NiPtAg6Cu8 (Pm) | EAM (force field) | V/N 14.2 Å^3/atom